Q: What does DFT (r2SCAN) give for W solute in cubic copper (Cu) (space group Fm3̄m) (remark: this method missed its lab check on differences between solutes)?
A: The equilibrium activation energy of diffusion by vacancies, from its most stable site is 2.26 eV.

Task: estimate the optB86b-vdW on r2SCAN geometries result for Cu solute in cubic wolfram (W) (space group Im3̄m) (remark: the same calculation in r2SCAN missed its lab check on differences between solutes).
Answer: equilibrium activation energy of diffusion by vacancies, from its most stable site 4.85 eV

Task: estimate the PBEsol on r2SCAN geometries result for dissolved Li in Ir (space group Fm-3m) (remark: the same calculation in r2SCAN missed its lab check on differences between solutes).
Answer: equilibrium activation energy of diffusion by vacancies, from its most stable site 4.44 eV

Q: What does optB86b-vdW on r2SCAN geometries give for dissolved Ru in Zr (space group P63/mmc) (remark: the same calculation in r2SCAN missed its lab check on differences between solutes)?
A: The equilibrium activation energy of diffusion by vacancies, from its most stable site is 2.79 eV.